Computed values

Task: estimate the HSE result for rubidium tellurite (Rb₂TeO₃) (space group C2/m, monoclinic).
Answer: total magnetic moment per atom 0.00 μ_B/atom

Q: What does r²SCAN give for Fe₃Se₈ (space group R3̄, rhombohedral) (remark: the magnetic order is undecided)?
A: The total magnetic moment per atom is 0.28 μ_B/atom.

Task: estimate the GGA-PBEsol result for Sr₂SnBi₂ (space group Immm, orthorhombic).
Answer: total magnetic moment per atom 0.00 μ_B/atom

Task: estimate the r2SCAN+rVV10 result for BaCu₄As₂ (space group R3̄m, rhombohedral).
Answer: total magnetic moment per atom 0.00 μ_B/atom

Q: What does r2SCAN+rVV10 give for HgPdP₂O₇ (space group C2/c, monoclinic)?
A: The total magnetic moment per atom is 0.00 μ_B/atom.

Q: What does r2SCAN+rVV10 give for NbS₂Cl₂ (space group C2/m, monoclinic)?
A: The total magnetic moment per atom is 0.00 μ_B/atom.

Task: estimate the r2SCAN+rVV10 result for Cd₃SbBr₂Cl (space group Pm, monoclinic).
Answer: total magnetic moment per atom 0.00 μ_B/atom

Task: estimate the r²SCAN result for cubic perovskite silver tantalate.
Answer: total magnetic moment per atom 0.00 μ_B/atom